PET-MAD-S 1.6 (machine-learned potential) run on tetragonal intermetallic Sc2Cu2Al in P4/mbm finished: bulk modulus = 79 GPa
MACE-MPA-0 (machine-learned potential) run on rhombohedral zirconium molybdenum nitride (Zr4MoN5) in R-3m (remark: without LO-TO splitting) finished: highest zone-center phonon frequency = 458 cm-1
MACE-MPA-0 (machine-learned potential) run on Cs3CuGe4 in Pmmn finished: shear modulus (Hill average) = 8.23 GPa, Young's modulus (Hill average) = 21.37 GPa, Poisson's ratio (Hill average) = 0.299, longitudinal speed of sound in a polycrystal = 2.588 km/s, transverse speed of sound in a polycrystal = 1.386 km/s, elastic Debye temperature = 138.9 K
DFT (r2SCAN) run on tetragonal intermetallic Hf4ZnIn3 in I4/mmm finished: formation energy = -0.22 eV/atom
r²SCAN+rVV10 run on hexagonal TiZr4C2Se in P-6m2 finished: formation energy = -0.93 eV/atom
HLE16 run on orthorhombic HgCd2S2Te in Imm2 (remark: doubtful) finished: hole mass (harmonic mean over directions) = 0.750 m_e
DFT (r2SCAN) run on orthorhombic aluminum indium arsenide (Al2InAs3) in Cmc21, +1.5% strain along the [001] axis, no transverse cell relaxation finished: energy relative to the unstrained cell = 2.462 meV/atom, uniaxial stress, positive in tension = 2.119 GPa
hybrid DFT (HSE06) run on Mo3VS8 in Pmm2 (remark: doubtful: it includes the strain energy of another functional's geometry) finished: formation energy = -0.94 eV/atom
PET-OMat-S (machine-learned potential) run on cubic chromium germanide (Cr3Ge) in Fm-3m, +1% biaxial strain in (111), no Poisson relaxation finished: energy relative to the unstrained cell = 2.338 meV/atom, mean in-plane stress, positive in tension = 2.944 GPa
vdW-DF-C09 run on AlW8 in I4/mmm finished: density of states within about 0.2 eV of the Fermi level = 0.520 states/eV per atom
v2-sregTM run on CdCoF5 in Immm finished: largest spin moment on one atom = 3.214 μB
PET-OMat-S (machine-learned potential) run on orthorhombic silver indium antimonide (Ag4In3Sb) in Cmmm finished: volume = 23.7 Å³/atom
MS1 run on tetragonal ordered Mg0.4Cd0.6S in I-4m2 finished: mean electron effective mass = 0.23 m_e
optB86b-vdW run on Mn2GeAl in P4/mmm finished: net magnetic moment = 0.64 μB/atom
DFT (LDA) run on In3Al2P5 in R3m, -3% biaxial strain in the (11-20) plane, other dimensions held finished: mean electron effective mass = 0.39 m_e
WC run on hexagonal GeCN2 in P63/mmc finished: calculated smallest direct gap = 0.970 eV